crystal; space group; case; theory; remark; formation energy from the elements [eV per atom]
FeTi2Si2; P4/mbm; -; BEEF-vdW; doubtful: it includes the strain energy of another functional's geometry; -0.66
GaZn2Y; Cmcm, orthorhombic; -; DFT (PBEsol); -; -0.49
BiInCuNi3; P-6m2, hexagonal; -; PET-OMat-S (machine-learned potential); -; 0.17
CuCo2Si2; R3m, rhombohedral; -; PET-OMat-S (machine-learned potential); -; -0.26
Cs2PbZn2S4; C2/m; -; DFT (PBEsol); -; -0.91
Mn3CrTe8; R-3m, rhombohedral; -; optB88-vdW; doubtful: it includes the strain energy of another functional's geometry; -0.16
AlCuSe2; Pmn21, orthorhombic; -; AM05; doubtful: it includes the strain energy of another functional's geometry; -0.49
Sn3Zn3TaZr2Mg3; P-1, triclinic; ordering with P-1 symmetry, 44% of pairs unlike; PET-OMAD-S (machine-learned potential); -; -0.22
C6H2F2N2O; P212121, orthorhombic; -; HSE06+D3(BJ); doubtful: it includes the strain energy of another functional's geometry; -0.15
Sc4Sr3O9; R3, rhombohedral; -; DFT (PBEsol); -; -3.36
Zn8SeTe7; Pmm2, orthorhombic; -; BEEF-vdW; doubtful: it includes the strain energy of another functional's geometry; -0.49
Al2B3N3P2; R3m, rhombohedral; -; vdW-DF2; -; -0.41
NiSc5Mg4; P4/mmm, tetragonal; -; OFR2; doubtful: it includes the strain energy of another functional's geometry; -0.13
C3H3BrN2S3; P21/m; -; SevenNet-l3i5+D3(BJ) (machine-learned potential); doubtful: it relaxed to a cell whose proportions differ from the given one's by over 8%; 0.06
C15 Co2Ta; -; -; hybrid DFT (HSE06); doubtful; -0.06
Ca2Ba2As2O; I4/mmm, tetragonal; -; r2SCAN+rVV10; doubtful: it includes the strain energy of another functional's geometry; -2.00